First-principles data

According to PBEsol ΔSCF on r2SCAN+rVV10 geometries, a surface O atom (bonded to 2 H and Al; donating an H bond to F, donating an H bond to O; 0.1 Å above the adsorbate-free surface's top heavy atom) beside reacted HF (split into F (on Al) and H (on O)) on Al2O3(1-102) (α phase, hydroxylated, terminal OH: 4.1 nm⁻², bridging OH: 4.1 nm⁻²) (adsorption density 0.82 nm⁻²) (remark: its lab check passed, but had no case like this; other products may be lower) has an O 1s binding energy (referenced to the vacuum level of the adsorbate-free surface, calibrated to one measured line) of 538.32 eV and an O 1s relative binding energy (substrate line set to zero) of 2.46 eV.